Calculated properties

Formula; Space group; Method; Result
Cl6 Fr2 Po1; Fm-3m; r2SCAN+rVV10; "V_zz(Fr) 0.00 ×10²¹ V/m²; V_zz(Po) 0.00 ×10²¹ V/m²; V_zz(Cl) 13.9 ×10²¹ V/m²; η of the EFG at Cl 0.00; magnitude of the Cl quadrupole coupling constant 27.5 MHz; highest nuclear quadrupole resonance frequency of chlorine 13.8 MHz"
B6 Ni21 Ti2; Fm-3m; DFT-r2SCAN; "V_zz(Ti) 0.00 ×10²¹ V/m²; V_zz(B) 0.28 ×10²¹ V/m²; η of the EFG at B 0.00; magnitude of the B quadrupole coupling constant 0.270 MHz; highest nuclear quadrupole resonance frequency of boron 0.135 MHz"
Cd1 F6 Mg1 Rb1; C2/m; DFT-r2SCAN; "V_zz(Rb) -1.71 ×10²¹ V/m²; η of the EFG at Rb 0.31; magnitude of the Rb quadrupole coupling constant 5.52 MHz; highest nuclear quadrupole resonance frequency of rubidium 2.80 MHz; V_zz(Mg) 2.59 ×10²¹ V/m²; η of the EFG at Mg 0.47"
K2 Mn1 O8 P2; P-3; r2SCAN+U; "V_zz(K) -1.25 ×10²¹ V/m²; η of the EFG at K 0.00; magnitude of the K quadrupole coupling constant 1.83 MHz; highest nuclear quadrupole resonance frequency of potassium 0.913 MHz; V_zz(Mn) -0.60 ×10²¹ V/m²; η of the EFG at Mn 0.00"
FeNbN; P4/nmm; DFT-r2SCAN; "V_zz(Fe) 0.49 ×10²¹ V/m²; η of the EFG at Fe 0.00; V_zz(Nb) 6.46 ×10²¹ V/m²; η of the EFG at Nb 0.00; magnitude of the Nb quadrupole coupling constant 50.0 MHz; highest nuclear quadrupole resonance frequency of niobium 8.33 MHz"
O9 S2 Sb2; P41212; DFT-r2SCAN; "V_zz(Sb) -48.7 ×10²¹ V/m²; η of the EFG at Sb 0.09; magnitude of the Sb quadrupole coupling constant 639 MHz; highest nuclear quadrupole resonance frequency of antimony 191 MHz; V_zz(S) 2.36 ×10²¹ V/m²; η of the EFG at S 0.59"
Ag2 Ba1 Sn1; R-3m; DFT-r2SCAN; "V_zz(Ba) -5.93 ×10²¹ V/m²; η of the EFG at Ba 0.00; magnitude of the Ba quadrupole coupling constant 33.8 MHz; highest nuclear quadrupole resonance frequency of barium 16.9 MHz; V_zz(Ag) 13.3 ×10²¹ V/m²; η of the EFG at Ag 0.00"
Cs2 O12 Te1 W3; P63; DFT-r2SCAN; "V_zz(W) 14.8 ×10²¹ V/m²; η of the EFG at W 0.33; V_zz(Te) -49.7 ×10²¹ V/m²; η of the EFG at Te 0.00"